Simulation summary

formula  space group  case  functional  remark  result  experiment
CsAgHgTe2 (cesium silver mercury telluride)  No. 62  spin-restricted  r2SCAN+rVV10  -  volumetric mass density 6.88 g/cm^3; crystal binding energy relative to isolated atoms 2.51 eV/atom  -
Rb2PtCl4 (rubidium platinum chloride)  No. 123  compare: mixture  PBEsol against the same mixture  -  PBEsol energy relative to the mixture of competing phases 6 meV atom⁻¹  -
hexagonal LiSrPO4  No. 173  -  DFT-r2SCAN  -  volumetric mass density 3.47 g/cm^3; E_hull (compound itself excluded from the hull) 41 meV atom⁻¹; crystal binding energy relative to isolated atoms 5.49 eV/atom  -
Mn5SiB2  I4/mcm  -  DFT-r2SCAN  -  formation energy -0.35 eV/atom  -
Bi2AuO4Br  No. 127  -  r2SCAN+rVV10  -  formation energy -0.94 eV/atom  -
LiAuO2  Pmmm  -  DFT-r2SCAN  -  volumetric mass density 7.90 g/cm^3; E_hull (compound itself excluded from the hull) 101 meV atom⁻¹; crystal binding energy relative to isolated atoms 3.59 eV/atom  -
Ta3Te2Se4  C2/m  -  vdW-DF-cx  -  mean atomic volume 22.6 Å^3/atom  -
LuAgOSe  No. 73  -  r2SCAN+rVV10  -  volumetric mass density 8.97 g/cm^3; E_hull (compound itself excluded from the hull) 45 meV atom⁻¹; crystal binding energy relative to isolated atoms 5.46 eV/atom  -
Pd5In4  I4/mmm  -  DFT-r2SCAN  -  formation energy -0.55 eV/atom  -
wurtzite MgTe  -  -  DFT-HSE06  -  calculated direct gap Eg^dir 3.37 eV  band gap = 3.49 eV (β, wurtzite, direct)
Na4Cu2Hg5S8 (sodium copper mercury sulfide)  No. 12  -  DFT-r2SCAN  -  calculated E_gap 0.68 eV  -
Be3Sc2O3(BO3)2  P3  -  DFT-r2SCAN  -  net magnetic moment μ 0.00 μB/atom  -
Cs3Au3Bi2  R-3m  -  DFT-PBE  -  formation energy -0.40 eV/atom  -
MgTiRh6B (magnesium titanium rhodium boride)  No. 216  -  DFT-PBEsol  -  formation energy -0.52 eV/atom  -
MnO2  Pa-3  -  r2SCAN+U  -  net magnetic moment μ 0.00 μB/atom  -
Mo7O(P2O7)6  Cm  -  DFT-r2SCAN  the magnetic order is undecided  largest site-resolved magnetic moment 1.51 μ_B; μ_0M_s 0.06 T; absolute value of the spin polarization at EF 0.0 %; energy by which FM order is favored over the best competing order -1 meV per magnetic atom  -
Th2Co15Ni2 intermetallic  No. 166  -  DFT-r2SCAN  -  mean atomic volume 13.0 Å^3/atom  -
MnF3  P312  -  r2SCAN+U  -  volumetric mass density 3.12 g/cm^3; E_hull (compound itself excluded from the hull) 123 meV atom⁻¹  MnF3 (triclinic, distorted rhombohedral, P-1): density = 3.66 g/cm³ (powder, X-ray diffraction)
Re2MnB2 (rhenium manganese boride)  No. 71  -  DFT-r2SCAN  the magnetic order is undecided  largest site-resolved magnetic moment 1.66 μ_B; μ_0M_s 0.36 T; absolute value of the spin polarization at EF 2 %; energy by which FM order is favored over the best competing order 2 meV per magnetic atom  -
FeCl3 (iron chloride)  No. 148  -  PBE+U  -  largest site-resolved magnetic moment 3.96 μ_B; μ_0M_s 0.00 T; energy by which FM order is favored over the best competing order -5 meV per magnetic atom  FeCl3 (rhombohedral): ordered moment = 4.3 μB (for Fe, neutron diffraction)
Sm3MgC (samarium magnesium carbide)  No. 221  -  DFT-r2SCAN  4f moments left out  largest site-resolved magnetic moment 0.21 μ_B; μ_0M_s 0.09 T; absolute value of the spin polarization at EF 16 %  -
BiMgO2I  P4mm  -  DFT-PBE  -  mean atomic volume 21.6 Å^3/atom  -
Cs2Ni2I3Br3  P63/mmc  -  r2SCAN+rVV10  -  net magnetic moment μ 0.00 μB/atom  -
FeB3O6  No. 176  -  r2SCAN+U  -  volumetric mass density 2.67 g/cm^3  -